AlZnPdHf (F-43m)
functional: DFT (r2SCAN)
Fermi-level DOS projected onto Hf 5d orbitals (per eV per Hf atom): 0.54
Fermi-level DOS projected onto Pd 4d orbitals (per eV per Pd atom): 0.16
Fermi-level DOS projected onto Zn 3d orbitals (per eV per Zn atom): 0.009
Fermi-level DOS projected onto Al 3p orbitals (per eV per Al atom): 0.20

In4Hg5Cl4 (C2/m)
functional: r²SCAN+rVV10
Fermi-level DOS projected onto Hg 5d orbitals (per eV per Hg atom): 0.004
Fermi-level DOS projected onto In 5s orbitals (per eV per In atom): 0.094
Fermi-level DOS projected onto In 5p orbitals (per eV per In atom): 0.13
Fermi-level DOS projected onto Cl 3p orbitals (per eV per Cl atom): 0.048

IrGa2Al (Cmcm)
functional: DFT (r2SCAN)
Fermi-level DOS projected onto Ir 5d orbitals (per eV per Ir atom): 0.32
Fermi-level DOS projected onto Ga 4s orbitals (per eV per Ga atom): 0.036
Fermi-level DOS projected onto Ga 4p orbitals (per eV per Ga atom): 0.28
Fermi-level DOS projected onto Al 3p orbitals (per eV per Al atom): 0.17

Zn3Mg2Ba3 (Cmcm)
functional: DFT (r2SCAN)
Fermi-level DOS projected onto Ba 5d orbitals (per eV per Ba atom): 0.89
Fermi-level DOS projected onto Zn 3d orbitals (per eV per Zn atom): 0.004

Au6MgBa2Si (R-3m)
functional: DFT (r2SCAN)
Fermi-level DOS projected onto Ba 5d orbitals (per eV per Ba atom): 0.63
Fermi-level DOS projected onto Au 5d orbitals (per eV per Au atom): 0.064
Fermi-level DOS projected onto Si 3p orbitals (per eV per Si atom): 0.40

CoTi2Zr (Cmcm)
functional: DFT (r2SCAN)
Fermi-level DOS projected onto Zr 4d orbitals (per eV per Zr atom): 0.95
Fermi-level DOS projected onto Ti 3d orbitals (per eV per Ti atom): 0.79
Fermi-level DOS projected onto Co 3d orbitals (per eV per Co atom): 0.46

InRhSc (Pnma)
functional: DFT (r2SCAN)
Fermi-level DOS projected onto Sc 3d orbitals (per eV per Sc atom): 0.35
Fermi-level DOS projected onto Rh 4d orbitals (per eV per Rh atom): 0.29
Fermi-level DOS projected onto In 5s orbitals (per eV per In atom): 0.043
Fermi-level DOS projected onto In 5p orbitals (per eV per In atom): 0.31

SnCu2Y2Ge (P3m1)
functional: DFT (r2SCAN)
Fermi-level DOS projected onto Y 4d orbitals (per eV per Y atom): 0.22
Fermi-level DOS projected onto Cu 3d orbitals (per eV per Cu atom): 0.041
Fermi-level DOS projected onto Sn 5s orbitals (per eV per Sn atom): 0.003
Fermi-level DOS projected onto Sn 5p orbitals (per eV per Sn atom): 0.073
Fermi-level DOS projected onto Ge 4s orbitals (per eV per Ge atom): 0.003
Fermi-level DOS projected onto Ge 4p orbitals (per eV per Ge atom): 0.064

In2NiY6 (P-62m)
functional: DFT (r2SCAN)
Fermi-level DOS projected onto Y 4d orbitals (per eV per Y atom): 0.78
Fermi-level DOS projected onto Ni 3d orbitals (per eV per Ni atom): 0.26
Fermi-level DOS projected onto In 5s orbitals (per eV per In atom): 0.019
Fermi-level DOS projected onto In 5p orbitals (per eV per In atom): 0.39

Rh2ScGe (I4/mmm)
functional: DFT (r2SCAN)
Fermi-level DOS projected onto Sc 3d orbitals (per eV per Sc atom): 0.22
Fermi-level DOS projected onto Rh 4d orbitals (per eV per Rh atom): 0.23
Fermi-level DOS projected onto Ge 4s orbitals (per eV per Ge atom): 0.018
Fermi-level DOS projected onto Ge 4p orbitals (per eV per Ge atom): 0.21

Al2NiMn (P4/mmm)
functional: DFT (r2SCAN)
Fermi-level DOS projected onto Mn 3d orbitals (per eV per Mn atom): 0.72
Fermi-level DOS projected onto Ni 3d orbitals (per eV per Ni atom): 0.46
Fermi-level DOS projected onto Al 3p orbitals (per eV per Al atom): 0.23

Heusler GaMnIr2
functional: DFT (r2SCAN)
Fermi-level DOS projected onto Ir 5d orbitals (per eV per Ir atom): 0.58
Fermi-level DOS projected onto Mn 3d orbitals (per eV per Mn atom): 0.35
Fermi-level DOS projected onto Ga 4s orbitals (per eV per Ga atom): 0.015
Fermi-level DOS projected onto Ga 4p orbitals (per eV per Ga atom): 0.098

AgRhSr3 (P21/c)
functional: DFT (r2SCAN)
Fermi-level DOS projected onto Sr 4d orbitals (per eV per Sr atom): 0.44
Fermi-level DOS projected onto Rh 4d orbitals (per eV per Rh atom): 0.45
Fermi-level DOS projected onto Ag 4d orbitals (per eV per Ag atom): 0.017

Cu5PtPd4 (P4/mmm)
functional: DFT (r2SCAN)
Fermi-level DOS projected onto Pd 4d orbitals (per eV per Pd atom): 0.57
Fermi-level DOS projected onto Pt 5d orbitals (per eV per Pt atom): 1.10
Fermi-level DOS projected onto Cu 3d orbitals (per eV per Cu atom): 0.51

ZrInS2 (P3m1)
functional: r²SCAN+rVV10
Fermi-level DOS projected onto In 5s orbitals (per eV per In atom): 0.10
Fermi-level DOS projected onto In 5p orbitals (per eV per In atom): 0.61
Fermi-level DOS projected onto Zr 4d orbitals (per eV per Zr atom): 0.84
Fermi-level DOS projected onto S 3p orbitals (per eV per S atom): 0.11

Mg8Rh2Pd (C2/m)
functional: DFT (r2SCAN)
Fermi-level DOS projected onto Rh 4d orbitals (per eV per Rh atom): 0.33
Fermi-level DOS projected onto Pd 4d orbitals (per eV per Pd atom): 0.13

RuV2Ge (P21/m)
functional: DFT (r2SCAN)
Fermi-level DOS projected onto V 3d orbitals (per eV per V atom): 0.95
Fermi-level DOS projected onto Ru 4d orbitals (per eV per Ru atom): 0.56
Fermi-level DOS projected onto Ge 4s orbitals (per eV per Ge atom): 0.012
Fermi-level DOS projected onto Ge 4p orbitals (per eV per Ge atom): 0.074

NbZr2HfN4 (P2/m)
functional: DFT (r2SCAN)
Fermi-level DOS projected onto Hf 5d orbitals (per eV per Hf atom): 0.33
Fermi-level DOS projected onto Zr 4d orbitals (per eV per Zr atom): 0.45
Fermi-level DOS projected onto Nb 4d orbitals (per eV per Nb atom): 1.10
Fermi-level DOS projected onto N 2p orbitals (per eV per N atom): 0.13

Sc5TiP6 (C2/m)
functional: DFT (r2SCAN)
Fermi-level DOS projected onto Sc 3d orbitals (per eV per Sc atom): 0.22
Fermi-level DOS projected onto Ti 3d orbitals (per eV per Ti atom): 0.75
Fermi-level DOS projected onto P 3p orbitals (per eV per P atom): 0.076

RhSrN (P42/mmc)
functional: DFT (r2SCAN)
Fermi-level DOS projected onto Sr 4d orbitals (per eV per Sr atom): 0.17
Fermi-level DOS projected onto Rh 4d orbitals (per eV per Rh atom): 0.56
Fermi-level DOS projected onto N 2p orbitals (per eV per N atom): 0.27

Cu6LaGe2 (P4/mmm)
functional: DFT (r2SCAN)
Fermi-level DOS projected onto La 5d orbitals (per eV per La atom): 0.70
Fermi-level DOS projected onto La 4f orbitals (per eV per La atom): 0.088
Fermi-level DOS projected onto Cu 3d orbitals (per eV per Cu atom): 0.11
Fermi-level DOS projected onto Ge 4s orbitals (per eV per Ge atom): 0.051
Fermi-level DOS projected onto Ge 4p orbitals (per eV per Ge atom): 0.32

IrSr2N (P4/mmm)
functional: r²SCAN+rVV10
Fermi-level DOS projected onto Sr 4d orbitals (per eV per Sr atom): 0.59
Fermi-level DOS projected onto Ir 5d orbitals (per eV per Ir atom): 0.37
Fermi-level DOS projected onto N 2p orbitals (per eV per N atom): 0.19

IrTi2Se6 (C2/m)
functional: r²SCAN+rVV10
Fermi-level DOS projected onto Ti 3d orbitals (per eV per Ti atom): 0.14
Fermi-level DOS projected onto Ir 5d orbitals (per eV per Ir atom): 0.27
Fermi-level DOS projected onto Se 4p orbitals (per eV per Se atom): 0.25

Ca6P3F (Cmc21)
functional: r²SCAN+rVV10
Fermi-level DOS projected onto Ca 3d orbitals (per eV per Ca atom): 0.34
Fermi-level DOS projected onto P 3p orbitals (per eV per P atom): 0.11
Fermi-level DOS projected onto F 2p orbitals (per eV per F atom): 0.023

Au2Ti5C3 (R-3m)
functional: DFT (r2SCAN)
Fermi-level DOS projected onto Ti 3d orbitals (per eV per Ti atom): 1.02
Fermi-level DOS projected onto Au 5d orbitals (per eV per Au atom): 0.10
Fermi-level DOS projected onto C 2p orbitals (per eV per C atom): 0.10

Al5Ru4Mn (P4/mmm)
functional: DFT (r2SCAN)
Fermi-level DOS projected onto Mn 3d orbitals (per eV per Mn atom): 0.49
Fermi-level DOS projected onto Ru 4d orbitals (per eV per Ru atom): 1.12
Fermi-level DOS projected onto Al 3p orbitals (per eV per Al atom): 0.16

Rh2Ca2Li (Immm)
functional: DFT (r2SCAN)
Fermi-level DOS projected onto Ca 3d orbitals (per eV per Ca atom): 0.20
Fermi-level DOS projected onto Rh 4d orbitals (per eV per Rh atom): 0.42

Rh12SrB6 (R-3m)
functional: DFT (r2SCAN)
Fermi-level DOS projected onto Sr 4d orbitals (per eV per Sr atom): 0.18
Fermi-level DOS projected onto Rh 4d orbitals (per eV per Rh atom): 1.06
Fermi-level DOS projected onto B 2p orbitals (per eV per B atom): 0.13

Mo7Hf (Im-3m)
functional: DFT (r2SCAN)
Fermi-level DOS projected onto Hf 5d orbitals (per eV per Hf atom): 0.21
Fermi-level DOS projected onto Mo 4d orbitals (per eV per Mo atom): 0.42

VPd6Ag (P4/mmm)
functional: DFT (r2SCAN)
Fermi-level DOS projected onto V 3d orbitals (per eV per V atom): 1.31
Fermi-level DOS projected onto Pd 4d orbitals (per eV per Pd atom): 0.90
Fermi-level DOS projected onto Ag 4d orbitals (per eV per Ag atom): 0.13

IrNi3Cr (P21/m)
functional: DFT (r2SCAN)
Fermi-level DOS projected onto Cr 3d orbitals (per eV per Cr atom): 0.77
Fermi-level DOS projected onto Ni 3d orbitals (per eV per Ni atom): 1.13
Fermi-level DOS projected onto Ir 5d orbitals (per eV per Ir atom): 1.03

Sn4Pr5 (Pnma)
functional: DFT (r2SCAN)
Fermi-level DOS projected onto Pr 5d orbitals (per eV per Pr atom): 0.59
Fermi-level DOS projected onto Sn 5s orbitals (per eV per Sn atom): 0.012
Fermi-level DOS projected onto Sn 5p orbitals (per eV per Sn atom): 0.20